intermetallic BaCaSn (space group No. 62) | AMSET without the carriers' screening of phonons (r²SCAN's bands fitted to HSE06's, with spin-orbit coupling) | fraction of electron scattering due to polar phonons in the pure crystal at 600 K 95 % | best-to-worst-axis S²σ ratio at 600 K from AMSET, at the electron concentration that maximizes the best-axis S²σ 5.0 | maximum n-type power factor along the best axis at 600 K (AMSET) 13.5 μW/(cm K²) | n-type electrical conductivity from AMSET at a carrier density of 10¹⁹ cm⁻³ and T = 600 K 73 S/cm | μ$_{e}$ (n = 10¹⁹ cm⁻³, 600 K, AMSET) 46 cm² V⁻¹ s⁻¹